ordered Hf0.5Zr0.5O2 (space group Pc), Ta_Hf-Mg_Hf, defect with net charge -1 in the polar orthorhombic polymorph, (001) planes occupied alternately by hafnium and zirconium / r2SCAN (remark: such values missed their lab check) / initial-state O 1s binding-energy shift from the perfect crystal (one atom 0.9 Å from the defect's centre): 0.26 eV / initial-state O 1s binding-energy shift from the perfect crystal (one atom 2.1 Å from the defect's centre): -0.52 eV / initial-state O 1s binding-energy shift from the perfect crystal (one atom 2.4 Å from the defect's centre): -0.58 eV / initial-state O 1s binding-energy shift from the perfect crystal (one atom 2.5 Å from the defect's centre): 0.18 eV / initial-state O 1s binding-energy shift from the perfect crystal (one atom 2.6 Å from the defect's centre): 0.19 eV / initial-state O 1s binding-energy shift from the perfect crystal (one atom 2.7 Å from the defect's centre): -0.03 eV
hexagonal La2O3 (space group P-3m1), Y_La-Sr_La, charge state -1 / r2SCAN (remark: such values missed their lab check) / initial-state O 1s binding-energy shift from the perfect crystal (one atom 3.4 Å from the defect's centre): -0.12 eV / initial-state O 1s binding-energy shift from the perfect crystal (one atom 3.5 Å from the defect's centre): -0.21 eV / initial-state O 1s binding-energy shift from the perfect crystal (one atom 4.0 Å from the defect's centre): -0.14 eV / initial-state O 1s binding-energy shift from the perfect crystal (one atom 4.1 Å from the defect's centre): -0.09 eV / initial-state O 1s binding-energy shift from the perfect crystal (one atom 4.2 Å from the defect's centre): -0.30 eV / initial-state O 1s binding-energy shift from the perfect crystal (one atom 4.3 Å from the defect's centre): -0.12 eV
alpha-Al2O3, La_Al-C_Al, charge state -1 / r2SCAN (remark: such values missed their lab check) / initial-state O 1s binding-energy shift from the perfect crystal (one atom 1.1 Å from the defect's centre): 0.98 eV / initial-state O 1s binding-energy shift from the perfect crystal (one atom 2.3 Å from the defect's centre, the lower in value of 2 sorts there): -1.72 eV / initial-state O 1s binding-energy shift from the perfect crystal (one atom 2.3 Å from the defect's centre, the higher in value of 2 sorts there): -1.15 eV / initial-state O 1s binding-energy shift from the perfect crystal (one atom 2.6 Å from the defect's centre): -0.79 eV / initial-state O 1s binding-energy shift from the perfect crystal (one atom 2.7 Å from the defect's centre): 1.56 eV / initial-state O 1s binding-energy shift from the perfect crystal (one atom 2.8 Å from the defect's centre, the lower in value of 2 sorts there): -0.99 eV
monoclinic HfO2 (space group P2_1/c), S_O-Al_Hf, charge state +3, at the O site coordinated by 3 Hf at 2.04–2.14 Å / r2SCAN (remark: such values missed their lab check) / initial-state O 1s binding-energy shift from the perfect crystal (one atom 2.0 Å from the defect's centre): 2.83 eV / initial-state O 1s binding-energy shift from the perfect crystal (one atom 2.1 Å from the defect's centre): 2.73 eV / initial-state O 1s binding-energy shift from the perfect crystal (one atom 2.3 Å from the defect's centre, the lower in value of 2 sorts there): 0.40 eV / initial-state O 1s binding-energy shift from the perfect crystal (one atom 2.3 Å from the defect's centre, the higher in value of 2 sorts there): 0.50 eV / initial-state O 1s binding-energy shift from the perfect crystal (one atom 2.6 Å from the defect's centre): 0.61 eV / initial-state O 1s binding-energy shift from the perfect crystal (one atom 2.7 Å from the defect's centre): 0.65 eV
bixbyite Y2O3, Va_O-Zr_Y, charge state -1, at the Y site coordinated by 6 O at 2.25–2.33 Å / r2SCAN (remark: such values missed their lab check; the ground state's spin is unsure) / initial-state O 1s binding-energy shift from the perfect crystal (one atom 3.6 Å from the defect's centre): -0.23 eV / initial-state O 1s binding-energy shift from the perfect crystal (one atom 3.7 Å from the defect's centre): -0.12 eV / initial-state O 1s binding-energy shift from the perfect crystal (one atom 3.8 Å from the defect's centre): -0.15 eV / initial-state O 1s binding-energy shift from the perfect crystal (one atom 4.8 Å from the defect's centre): -0.26 eV / initial-state O 1s binding-energy shift from the perfect crystal (one atom 5.2 Å from the defect's centre): -0.29 eV / initial-state O 1s binding-energy shift from the perfect crystal (one atom 5.5 Å from the defect's centre): -0.37 eV
m-ZrO2, Si_Zr-Nb_Zr, charge state +1 / r2SCAN (remark: such values missed their lab check) / initial-state O 1s binding-energy shift from the perfect crystal (one atom 2.8 Å from the defect's centre): 0.23 eV / initial-state O 1s binding-energy shift from the perfect crystal (one atom 3.1 Å from the defect's centre): 0.36 eV / initial-state O 1s binding-energy shift from the perfect crystal (one atom 3.3 Å from the defect's centre): -0.28 eV / initial-state O 1s binding-energy shift from the perfect crystal (one atom 3.6 Å from the defect's centre): 0.62 eV / initial-state O 1s binding-energy shift from the perfect crystal (one atom 3.7 Å from the defect's centre): 0.07 eV / initial-state O 1s binding-energy shift from the perfect crystal (one atom 3.8 Å from the defect's centre): 0.43 eV
argutite (GeO2), Si_Ge-As_Ge, charge state +1 / r2SCAN (remark: such values missed their lab check) / initial-state O 1s binding-energy shift from the perfect crystal (one atom 0.8 Å from the defect's centre): 0.75 eV / initial-state O 1s binding-energy shift from the perfect crystal (mean over 2 atoms 2.0 Å from the defect's centre): 0.22 eV / initial-state O 1s binding-energy shift from the perfect crystal (one atom 2.1 Å from the defect's centre): 0.90 eV / initial-state O 1s binding-energy shift from the perfect crystal (mean over 2 atoms 2.6 Å from the defect's centre): 0.73 eV / initial-state Ge 2p binding-energy shift from the perfect crystal (one atom 2.6 Å from the defect's centre): 0.37 eV / initial-state Ge 2p binding-energy shift from the perfect crystal (one atom 2.7 Å from the defect's centre): 0.43 eV
antiferrodistortive SrTiO3, Sc_Ti-Sc_Ti, charge state 0 / r2SCAN (remark: such values missed their lab check) / initial-state O 1s binding-energy shift from the perfect crystal (one atom 0.5 Å from the defect's centre): -0.72 eV / initial-state O 1s binding-energy shift from the perfect crystal (one atom 2.6 Å from the defect's centre): -0.13 eV / initial-state O 1s binding-energy shift from the perfect crystal (one atom 2.7 Å from the defect's centre): -0.16 eV / initial-state O 1s binding-energy shift from the perfect crystal (one atom 2.8 Å from the defect's centre, the lower in value of 2 sorts there): -0.21 eV / initial-state O 1s binding-energy shift from the perfect crystal (one atom 2.8 Å from the defect's centre, the higher in value of 2 sorts there): -0.15 eV / initial-state O 1s binding-energy shift from the perfect crystal (mean over 2 atoms 2.9 Å from the defect's centre): -0.17 eV